a (221̄)-oriented beta-RuP₄ surface (top layer 2 P, then Ru₃P₈, from the bulk band edges) was studied in DFT (r2SCAN), where its electron affinity equals 4.05 eV.